{"formula": "amorphous InGaZnO4", "case": "O atom (bonded to 1 In and 3 Zn; 3.14 Å from the defect) at interstitial H (charge -1; as a hydroxyl; nearest metals Zn at 2.5 Å, Zn at 2.5 Å, Ga at 2.7 Å, In at 2.9 Å and Ga at 3.0 Å)", "xc": "r²SCAN", "remark": "such values missed their lab check; a learned potential made the glass; it may ionize in a larger cell; metals trap two of the electrons, and in HSE06 such forms are almost never as stable as charge +1", "¹⁷O QCC (C_Q) [MHz]": 2.55, "asymmetry parameter η of the electric field gradient tensor": 0.64}